HSE06 on r2SCAN geometries gives an O atom (bonded to 2 Ga; 3.34 Å from the defect) at interstitial H (charge +1; as a hydroxyl; nearest metals Ga at 2.5 Å, In at 2.7 Å, In at 2.9 Å, Zn at 3.1 Å and Ga at 3.1 Å) in amorphous In-Ga-Zn oxide (In:Ga:Zn = 2:3:1) (remark: such values missed their lab check; a learned potential made the glass) a ¹⁷O quadrupole coupling C_Q (eQV_zz/h) of -5.60 MHz. DFT (r2SCAN) gives an O atom (bonded to 3 Ga; 3.34 Å from the defect) at interstitial H (charge +1; as a hydroxyl; nearest metals Ga at 2.3 Å, Ga at 2.4 Å, Ga at 2.7 Å, Ga at 3.0 Å and Ga at 3.0 Å) in amorphous In-Ga-Zn oxide (In:Ga:Zn = 1:4:1) (remark: such values missed their lab check; a learned potential made the glass) a ¹⁷O quadrupole coupling C_Q (eQV_zz/h) of 5.00 MHz and an electric-field-gradient (EFG) asymmetry η of 0.19. HSE06 on r2SCAN geometries gives an O atom (neighbours Ga at 1.91 Å (which has 4 O), Ga at 2.06 Å (5 O), In at 2.24 Å (6 O), In at 2.30 Å (5 O); 2.44 Å from the defect) at an O vacancy (charge 0; the missing O was bonded to 2 In and 1 Ga; nearest metals In at 1.9 Å, In at 2.1 Å, Ga at 2.1 Å, In at 3.4 Å and In at 3.5 Å) in amorphous In-Ga oxide (In:Ga = 3:1) (remark: such values missed their lab check; a learned potential made the glass; it may ionize in a larger cell) a ¹⁷O quadrupole coupling C_Q (eQV_zz/h) of -1.73 MHz and an electric-field-gradient (EFG) asymmetry η of 0.16. HSE06 on r2SCAN geometries predicts that an O atom (bonded to 1 In, 1 Ga and 1 Zn; 3.23 Å from the defect) at interstitial H (charge -1; as a hydroxyl; nearest metals Ga at 2.3 Å, Ga at 2.6 Å, Zn at 2.6 Å, Ga at 2.7 Å and In at 2.9 Å) in amorphous In-Ga-Zn-O (In:Ga:Zn = 3:2:1) (remark: such values missed their lab check; a learned potential made the glass; it may ionize in a larger cell; metals trap two of the electrons, and in HSE06 such forms are almost never as stable as charge +1) has a ¹⁷O quadrupole coupling C_Q (eQV_zz/h) of -4.05 MHz. HSE06 on r2SCAN geometries predicts that an O atom (bonded to 4 In; 2.65 Å from the defect) at interstitial H (charge -1; as H on metal; nearest metals In at 1.8 Å, In at 2.2 Å, In at 2.8 Å, Ga at 3.6 Å and In at 3.6 Å) in amorphous In-Ga-Zn-O (In:Ga:Zn = 3:1:1) (remark: such values missed their lab check; a learned potential made the glass; the structure isn't a minimum in HSE06; usually not the lowest form at this charge; includes a lasting rearrangement of the glass) has a ¹⁷O quadrupole coupling C_Q (eQV_zz/h) of -1.52 MHz. LAK on r2SCAN geometries gives an O atom (bonded to 1 Ga and 2 Zn; 3.00 Å from the defect) at an O vacancy with one H 2.3 Å away (charge -1; as H on metal; the missing O was bonded to 1 Ga and 3 Zn; the metals nearest to the vacant site are Zn at 1.3 Å, Ga at 1.5 Å, Zn at 2.0 Å, Zn at 2.4 Å and Zn at 3.5 Å) in amorphous gallium-zinc oxide (1:5 Ga:Zn) (remark: such values missed their lab check; a learned potential made the glass; metals trap two of the electrons, and in HSE06 such forms are almost never as stable as charge +1) a ¹⁷O quadrupole coupling C_Q (eQV_zz/h) of 3.51 MHz. DFT (r2SCAN) gives an O atom (bonded to 1 Ga and 2 Zn; 2.65 Å from the defect) at interstitial H (charge -1; as H on metal; nearest metals Zn at 1.6 Å, Ga at 1.7 Å, Ga at 3.0 Å, Ga at 3.1 Å and Ga at 3.6 Å) in amorphous Ga-Zn oxide (Ga:Zn = 5:1) (remark: such values missed their lab check; a learned potential made the glass; usually not the lowest form at this charge; the sign means little, as η is near 1) a ¹⁷O quadrupole coupling C_Q (eQV_zz/h) of 5.30 MHz and an electric-field-gradient (EFG) asymmetry η of 0.92. LAK on r2SCAN geometries gives an O atom (bonded to 1 In and 2 Ga; 2.79 Å from the defect) at interstitial H (charge +1; as a hydroxyl; nearest metals Ga at 2.4 Å, Ga at 2.4 Å, In at 2.8 Å, In at 2.9 Å and Ga at 3.0 Å) in amorphous indium-gallium oxide (1:1 In:Ga) (remark: such values missed their lab check; a learned potential made the glass; includes a lasting rearrangement of the glass) a ¹⁷O quadrupole coupling C_Q (eQV_zz/h) of -4.17 MHz. HSE06 on r2SCAN geometries gives an O atom (bonded to 1 In, 1 Ga and 2 Zn; 3.01 Å from the defect) at interstitial H (charge +1; as a hydroxyl; nearest metals Zn at 2.6 Å, In at 2.6 Å, In at 2.7 Å, Zn at 2.9 Å and Ga at 3.2 Å) in amorphous InGaZnO4 (cooled at 270 K/ps) (remark: such values missed their lab check; a learned potential made the glass; includes a lasting rearrangement of the glass) a ¹⁷O quadrupole coupling C_Q (eQV_zz/h) of -3.52 MHz. HSE06 on r2SCAN geometries gives an O atom (bonded to 3 Zn; to 1 In and 3 Zn without the defect; 2.67 Å from the defect) at interstitial H (charge +1; as a hydroxyl; nearest metals Zn at 2.4 Å, Zn at 2.4 Å, Zn at 2.5 Å, Zn at 2.6 Å and Zn at 2.7 Å) in amorphous In-Zn oxide (In:Zn = 1:5) (remark: such values missed their lab check; a learned potential made the glass; includes a lasting rearrangement of the glass) a ¹⁷O quadrupole coupling C_Q (eQV_zz/h) of 4.66 MHz. HSE06 on r2SCAN geometries predicts that an O atom (bonded to 2 In and 1 Zn; 3.43 Å from the defect) at an O vacancy holding one H (charge -1; as H on metal; the missing O was bonded to 1 Ga and 2 Zn; nearest metals Zn at 1.6 Å, Ga at 1.7 Å, Zn at 2.1 Å, Zn at 3.2 Å and Ga at 3.3 Å) in amorphous In-Ga-Zn-O (In:Ga:Zn = 1:1:2) (remark: such values missed their lab check; a learned potential made the glass; it may ionize in a larger cell; metals trap two of the electrons, and in HSE06 such forms are almost never as stable as charge +1) has a ¹⁷O quadrupole coupling C_Q (eQV_zz/h) of 5.55 MHz. LAK on r2SCAN geometries predicts that an O atom (bonded to 1 Ga and 2 Zn; 3.53 Å from the defect) at interstitial H (charge -1; as a hydroxyl; nearest metals Zn at 2.3 Å, In at 2.5 Å, Ga at 2.8 Å, In at 3.0 Å and Zn at 3.2 Å) in amorphous In-Ga-Zn oxide (In:Ga:Zn = 5:1:6) (remark: such values missed their lab check; a learned potential made the glass; it may ionize in a larger cell; metals trap two of the electrons, and in HSE06 such forms are almost never as stable as charge +1; includes a lasting rearrangement of the glass) has a ¹⁷O quadrupole coupling C_Q (eQV_zz/h) of -2.23 MHz. DFT (r2SCAN) gives an O atom (bonded to 2 Ga and 1 Zn; 3.86 Å from the defect) at an O vacancy (charge +2; the missing O was bonded to 4 Zn; nearest metals Zn at 2.4 Å, Zn at 2.8 Å, Zn at 3.0 Å, Zn at 3.1 Å and Ga at 3.6 Å) in amorphous In-Ga-Zn-O (In:Ga:Zn = 1:3:6) (remark: such values missed their lab check; a learned potential made the glass; includes a lasting rearrangement of the glass) a ¹⁷O quadrupole coupling C_Q (eQV_zz/h) of -5.23 MHz and an electric-field-gradient (EFG) asymmetry η of 0.70. LAK on r2SCAN geometries gives an O atom (bonded to 1 In and 2 Ga at 1.85 to 2.20 Å) in amorphous In-Ga-Zn oxide (In:Ga:Zn = 1:2:1) (defect-free, quenched sample 6) (remark: such values missed their lab check; a learned potential made the glass) a ¹⁷O quadrupole coupling C_Q (eQV_zz/h) of 2.50 MHz. LAK on r2SCAN geometries predicts that an O atom (bonded to 2 Ga and 1 Zn at 1.82 to 1.95 Å) in amorphous Ga-Zn oxide (Ga:Zn = 2:1) (defect-free, quenched sample 5) (remark: such values missed their lab check; a learned potential made the glass) has a ¹⁷O quadrupole coupling C_Q (eQV_zz/h) of 5.00 MHz. LAK on r2SCAN geometries predicts that an O atom (bonded to 3 Ga; 2.96 Å from the defect) at interstitial H (charge -1; as a hydroxyl; nearest metals Ga at 2.3 Å, Ga at 2.5 Å, Ga at 2.7 Å, Ga at 2.8 Å and Ga at 3.0 Å) in amorphous-phase Ga2O3 (remark: such values missed their lab check; a learned potential made the glass; metals trap two of the electrons; includes a lasting rearrangement of the glass) has a ¹⁷O quadrupole coupling C_Q (eQV_zz/h) of 5.06 MHz. r2SCAN with semicore states gives an O atom (bonded to 4 In at 2.10 to 2.55 Å) in amorphous In-Zn oxide (In:Zn = 5:1) (defect-free, quenched sample 3) (remark: such values missed their lab check; a learned potential made the glass) a ¹⁷O quadrupole coupling C_Q (eQV_zz/h) of 2.94 MHz. HSE06 on r2SCAN geometries predicts that an O atom (bonded to 1 In and 3 Zn; 3.72 Å from the defect) at an O vacancy (charge +2; the missing O was bonded to 1 In and 3 Zn; nearest metals Zn at 2.1 Å, Zn at 2.3 Å, In at 2.6 Å, Zn at 2.9 Å and Zn at 2.9 Å) in amorphous indium-zinc oxide (1:2 In:Zn) (remark: such values missed their lab check; a learned potential made the glass; the sign means little, as η is near 1) has a ¹⁷O quadrupole coupling C_Q (eQV_zz/h) of -2.27 MHz. DFT (r2SCAN) gives an O atom (bonded to 2 In, 1 Ga and 1 Zn; 3.66 Å from the defect) at interstitial H (charge -1; as H on metal; nearest metals Zn at 1.7 Å, Zn at 1.9 Å, Zn at 2.5 Å, Zn at 2.8 Å and Zn at 3.1 Å) in amorphous In-Ga-Zn-O (In:Ga:Zn = 2:1:3) (remark: such values missed their lab check; a learned potential made the glass; usually not the lowest form at this charge; includes a lasting rearrangement of the glass) a ¹⁷O quadrupole coupling C_Q (eQV_zz/h) of -1.56 MHz and an electric-field-gradient (EFG) asymmetry η of 0.85. r2SCAN with semicore states predicts that an O atom (bonded to 3 Ga at 1.81 to 1.93 Å) in amorphous indium-gallium oxide (1:5 In:Ga) (quenched structure 5, no defects) (remark: such values missed their lab check; a learned potential made the glass) has a ¹⁷O quadrupole coupling C_Q (eQV_zz/h) of 3.95 MHz. LAK on r2SCAN geometries predicts that an O atom (bonded to 1 In and 2 Ga at 1.83 to 2.15 Å) (the higher in coupling of 2 such) in amorphous indium-gallium oxide (2:1 In:Ga) (quenched structure 7, no defects) (remark: such values missed their lab check; a learned potential made the glass) has a ¹⁷O quadrupole coupling C_Q (eQV_zz/h) of 4.60 MHz. LAK on r2SCAN geometries predicts that an O atom (bonded to 3 In; 3.25 Å from the defect) at an O vacancy (charge +2; the missing O was bonded to 1 In and 3 Zn; nearest metals Zn at 1.8 Å, Zn at 2.0 Å, In at 2.7 Å, Zn at 2.7 Å and In at 3.3 Å) in amorphous In-Zn oxide (In:Zn = 2:1) (remark: such values missed their lab check; a learned potential made the glass) has a ¹⁷O quadrupole coupling C_Q (eQV_zz/h) of -3.39 MHz. LAK on r2SCAN geometries gives an O atom (bonded to 2 Ga and 1 Zn; to 2 Ga and 2 Zn without the defect; 3.43 Å from the defect) at an O vacancy holding two H (charge 0; as two H on metals; the missing O was bonded to 2 Ga and 1 Zn; nearest metals Ga at 1.7 Å, Ga at 2.0 Å, Zn at 2.4 Å, Zn at 3.0 Å and Zn at 3.3 Å) in amorphous Ga-Zn oxide (Ga:Zn = 1:1) (remark: such values missed their lab check; a learned potential made the glass) a ¹⁷O quadrupole coupling C_Q (eQV_zz/h) of 4.76 MHz. LAK on r2SCAN geometries gives an O atom (bonded to 1 In and 2 Ga at 1.84 to 2.18 Å) in amorphous In-Ga-Zn oxide (In:Ga:Zn = 1:3:2) (defect-free, quenched sample 8) (remark: such values missed their lab check; a learned potential made the glass) a ¹⁷O quadrupole coupling C_Q (eQV_zz/h) of 4.27 MHz. r2SCAN with semicore states gives an O atom (bonded to 2 In, 1 Ga and 1 Zn at 1.94 to 2.18 Å) in amorphous In-Ga-Zn-O (In:Ga:Zn = 2:1:2) (quenched structure 6, no defects) (remark: such values missed their lab check; a learned potential made the glass) a ¹⁷O quadrupole coupling C_Q (eQV_zz/h) of -1.99 MHz. LAK on r2SCAN geometries predicts that an O atom (bonded to 1 In and 3 Zn; to 4 Zn without the defect; 2.43 Å from the defect) at an O vacancy (charge +2; the missing O was bonded to 2 In and 1 Zn; nearest metals In at 2.4 Å, In at 2.4 Å, Zn at 2.7 Å, Zn at 3.0 Å and Zn at 3.4 Å) in amorphous indium-zinc oxide (1:3 In:Zn) (remark: such values missed their lab check; a learned potential made the glass) has a ¹⁷O quadrupole coupling C_Q (eQV_zz/h) of -2.22 MHz. LAK on r2SCAN geometries predicts that an O atom (bonded to 3 In and 1 Ga at 1.82 to 2.46 Å) in amorphous In-Ga-Zn-O (In:Ga:Zn = 10:1:1) (quenched structure 6, no defects) (remark: such values missed their lab check; a learned potential made the glass; the sign means little, as η is near 1) has a ¹⁷O quadrupole coupling C_Q (eQV_zz/h) of -2.77 MHz. HSE06 on r2SCAN geometries gives an O atom (bonded to 4 In; 3.11 Å from the defect) at an O vacancy (charge +2; the missing O was bonded to 3 In; nearest metals In at 2.1 Å, In at 2.2 Å, In at 2.5 Å, In at 3.4 Å and In at 3.8 Å) in amorphous In2O3 (remark: such values missed their lab check; a learned potential made the glass) a ¹⁷O quadrupole coupling C_Q (eQV_zz/h) of 1.61 MHz. LAK on r2SCAN geometries predicts that an O atom (bonded to 1 In and 2 Ga; 2.52 Å from the defect) at an O vacancy with one H 2.3 Å away (charge -1; as H on metal; the missing O was bonded to 1 In and 3 Ga; the metals nearest to the vacant site are Ga at 1.6 Å, Ga at 1.7 Å, Ga at 2.3 Å, In at 2.7 Å and Ga at 3.3 Å) in amorphous indium-gallium oxide (1:2 In:Ga) (remark: such values missed their lab check; a learned potential made the glass; metals trap two of the electrons, and in HSE06 such forms are almost never as stable as charge +1; the sign means little, as η is near 1) has a ¹⁷O quadrupole coupling C_Q (eQV_zz/h) of -3.93 MHz. DFT (r2SCAN) predicts that an O atom (bonded to 3 In and 1 Zn; 2.58 Å from the defect) at an O vacancy with one H 2.2 Å away (charge -1; as H on metal; the missing O was bonded to 2 In and 1 Zn; the metals nearest to the vacant site are In at 1.6 Å, In at 1.8 Å, Zn at 2.3 Å, In at 3.2 Å and In at 3.3 Å) in amorphous indium-zinc oxide (1:1 In:Zn) (remark: such values missed their lab check; a learned potential made the glass; the structure isn't a minimum in HSE06; it may ionize in a larger cell; metals trap two of the electrons, and in HSE06 such forms are almost never as stable as charge +1) has a ¹⁷O quadrupole coupling C_Q (eQV_zz/h) of -1.35 MHz and an electric-field-gradient (EFG) asymmetry η of 0.69. DFT (r2SCAN) predicts that an O atom (bonded to 1 Ga and 3 Zn; 3.63 Å from the defect) at an O vacancy (charge +2; the missing O was bonded to 1 Ga and 3 Zn; nearest metals Ga at 2.1 Å, Zn at 2.4 Å, Zn at 2.4 Å, Zn at 2.6 Å and Zn at 3.3 Å) in amorphous gallium-zinc oxide (1:2 Ga:Zn) (remark: such values missed their lab check; a learned potential made the glass; includes a lasting rearrangement of the glass) has a ¹⁷O quadrupole coupling C_Q (eQV_zz/h) of -2.82 MHz and an electric-field-gradient (EFG) asymmetry η of 0.48. LAK on r2SCAN geometries gives an O atom (bonded to 3 In and 1 Ga at 1.89 to 2.54 Å) in amorphous In-Ga-Zn oxide (In:Ga:Zn = 4:1:1) (defect-free, quenched sample 6) (remark: such values missed their lab check; a learned potential made the glass) a ¹⁷O quadrupole coupling C_Q (eQV_zz/h) of -3.05 MHz.